First-principles data

Ti3NbN (space group R-3m), W substituting for Nb, 1 in 7 by MS-B86bl (remark: doubtful: it includes the strain energy of another functional's geometry) -> substitution energy 0.22 eV
Hf2Mo2C3Si (space group No. 156), substitutional phosphorus on the carbon site (site 1 of 6), 5.56% P by DFT-r2SCAN -> density of states within about 0.4 eV of the Fermi level 0.375 states/eV per atom
Ti2MoCu intermetallic (space group No. 123), substitutional manganese on the titanium site, 1 in 16 by DFT-r2SCAN -> lattice constant a 3.171 Å, lattice constant c 5.958 Å, mean distance from the doped site to its 14 nearest neighbours 2.854 Å, change in volume per atom -0.619 %
Sc5SbSe5 (100) (space group No. 12), 17.3 Å film by DFT-r2SCAN -> mean distance to the nearest neighbour 2.662 Å, distance between the film's outermost nuclei 16.02 Å, shortest distance between two atoms 2.552 Å